Calculated properties

MnRuNiAl (F-43m), (110) surface, 8.2 Å film by r²SCAN → work function φ 4.63 eV